At the r²SCAN + spin-orbit coupling level, Ru2MnAl (P4/mmm) shows an orbital contribution to the Mn magnetic moment with spins oriented along the c axis of 0.025 μB and a m_orb(Mn) for M ∥ a of 0.023 μB.